freestanding (110)-oriented tetragonal Hf0.5Zr0.5O2 (P42/nmc) thin film with a thickness of 8 cation layers, indexed on a 3.6 × 3.6 × 5.2 Å cell, Hf and Zr in alternate planes, in-plane lattice relaxed, with areas as cut, bare by r2SCAN+rVV10 (remark: not checked against measurements) → interlayer spacing between cation layers 1 and 2 (numbered from the surface, averaged over both faces) 2.639 Å, interlayer spacing between cation layers 2 and 3 (numbered from the surface, averaged over both faces) 2.581 Å, interlayer spacing between cation layers 3 and 4 (numbered from the surface, averaged over both faces) 2.559 Å, interlayer spacing between cation layers 4 and 5 (numbered from the surface, averaged over both faces) 2.554 Å
a free-standing (100) film of 6 cation layers cut from β (C2/m) Ga2O3, indexed on a 12.2 × 3.0 × 5.8 Å cell, 2×1 cell, with 1 NH3 taken up on each face per 35 Å² cell by r2SCAN+rVV10 (remark: not checked against measurements) → interlayer spacing between cation layers 1 and 2 (numbered from the surface, averaged over both faces) 2.971 Å, interlayer spacing between cation layers 2 and 3 (numbered from the surface, averaged over both faces) 2.950 Å, interlayer spacing between cation layers 3 and 4 (numbered from the surface, averaged over both faces) 2.969 Å
5-cation-layer free-standing (111) slab of cubic P-43m ZrO2, 4 H2O(ads) per side per cell, cell area 45 Å² by r2SCAN+rVV10 (remark: not checked against measurements; the film left that phase as it relaxed, and what it became depends on the search; some molecules are loosely bound and turn easily; sensitive to the arrangement of H) → interlayer spacing between cation layers 1 and 2 (numbered from the surface with the higher vacuum level) 3.022 Å, interlayer spacing between cation layers 2 and 3 (numbered from the surface with the higher vacuum level) 2.997 Å, interlayer spacing between cation layers 3 and 4 (numbered from the surface with the higher vacuum level) 2.994 Å, interlayer spacing between cation layers 4 and 5 (numbered from the surface with the higher vacuum level) 3.017 Å
a free-standing (100) film of 6 cation layers cut from polar orthorhombic (Pca21) HfO2, polar axis c, with 2 HF taken up on each face per 25 Å² cell by r2SCAN+rVV10 (remark: not checked against measurements) → interlayer spacing between cation layers 1 and 2 (numbered from the surface, averaged over both faces) 2.623 Å, interlayer spacing between cation layers 2 and 3 (numbered from the surface, averaged over both faces) 2.612 Å, interlayer spacing between cation layers 3 and 4 (numbered from the surface, averaged over both faces) 2.612 Å
isolated slab of 6 cation layers cleaved from bulk rutile TiO2 (P42/mnm) along the (100) plane, 2×2 lateral supercell (A = 54 Å²), top and bottom surfaces each carrying 3 HCl by r2SCAN+rVV10 (remark: not checked against measurements; sensitive to the arrangement of H) → interlayer spacing between cation layers 1 and 2 (numbered from the surface with the higher vacuum level) 2.305 Å, interlayer spacing between cation layers 2 and 3 (numbered from the surface with the higher vacuum level) 2.308 Å, interlayer spacing between cation layers 3 and 4 (numbered from the surface with the higher vacuum level) 2.297 Å, interlayer spacing between cation layers 4 and 5 (numbered from the surface with the higher vacuum level) 2.310 Å, interlayer spacing between cation layers 5 and 6 (numbered from the surface with the higher vacuum level) 2.304 Å
wurtzite ZnO (10-10) slab model (space group P63mc, 6 cation layers, no substrate), under +2% biaxial strain, clean surfaces by r2SCAN+rVV10 (remark: not checked against measurements) → interlayer spacing between cation layers 1 and 2 (numbered from the surface, averaged over both faces) 2.631 Å, interlayer spacing between cation layers 2 and 3 (numbered from the surface, averaged over both faces) 2.715 Å, interlayer spacing between cation layers 3 and 4 (numbered from the surface, averaged over both faces) 2.724 Å
free-standing (11-20) film of 4 cation layers cut from hexagonal (P-3m1) La2O3, hkl relative to a 3.9 Å × 3.9 Å × 6.1 Å cell, unpassivated by r2SCAN+rVV10 (remark: not checked against measurements) → interlayer spacing between cation layers 1 and 2 (numbered from the surface, averaged over both faces) 1.832 Å, interlayer spacing between cation layers 2 and 3 (numbered from the surface, averaged over both faces) 2.077 Å